1. gaseous Cu(iPr-amd)2, iPr-amd: N,N'-diisopropylacetamidinato: PBE0-D3(BJ) shortest centre–ligand Cu–N bond length 1.982 angstrom, largest Cu-N separation between central Cu and a ligand N 2.010 angstrom, partial charge on the central Cu from IAO population analysis 1.15 e, net atomic charge of the central copper atom by Bader partitioning 1.08 e